Simulation summary

Task: estimate the HSE06 ΔSCF on r²SCAN+rVV10 geometries result for a surface Ga atom (bonded to 3 As, and to O of the adsorbate; 0.5 Å below the adsorbate-free surface's top heavy atom; one of 2 alike) beside intact adsorbed O2 on bare GaAs(110) (coverage 0.74 per nm²) (remark: its lab check passed, but had no case like this; its calibration, in a metal, may not carry over; a bond of the surface opens).
Answer: EB(Ga 2p3/2) (adsorbate-free surface E_vac = 0, calibrated to one experimental line) 1122.12 eV

Task: estimate the PBEsol ΔSCF on r²SCAN+rVV10 geometries result for a surface Ga atom (bonded to 3 O, and to O of the adsorbate; 0.1 Å below the adsorbate-free surface's top heavy atom; Ga-O 1.81 to 1.87 Å, Ga-adsorbate O 1.89 Å) beside reacted HCOOH (split into CHO2 (on Ga) and H (on O)) on adsorbate-free β-Ga2O3(010) (coverage 0.73 per nm²) (remark: its lab check passed, but had no case like this; the surface is metastable, as it has a lower form; its calibration, in a metal, may not carry over; other products may be lower).
Answer: EB(Ga 2p3/2) (adsorbate-free surface E_vac = 0, calibrated to one experimental line) 1123.73 eV

Task: estimate the HSE06 ΔSCF on r²SCAN+rVV10 geometries result for a surface Ga atom (bonded to H and 3 N; 0.1 Å above the adsorbate-free surface's top heavy atom; one of 2 alike) beside reacted trisilylamine (split into H7NSi3 (on N) and 2 × H (on Ga)) on clean (10-10)-oriented GaN surface (coverage 1.01 per nm²) (remark: its lab check passed, but had no case like this; its calibration, in a metal, may not carry over; other products may be lower).
Answer: EB(Ga 2p3/2) (adsorbate-free surface E_vac = 0, calibrated to one experimental line) 1121.86 eV